Calculated properties

formula	case	functional	remark	Fermi level, counted upwards from the conduction band minimum, at which the ion takes two electrons and parts into a neutral O vacancy and a distant ion (charge +1) [eV]
one Cl atom replacing one O atom in a-InGaZnO4 cooled at a rate of 270 K ps⁻¹	fourfold O site in the pristine host, with Ga at 1.84 Å, Zn at 2.05 and 2.18 Å, and In at 2.14 Å	HISS	a learned potential made the glass; not checked against measurements; one site in one model; includes a lasting rearrangement of the glass	-0.03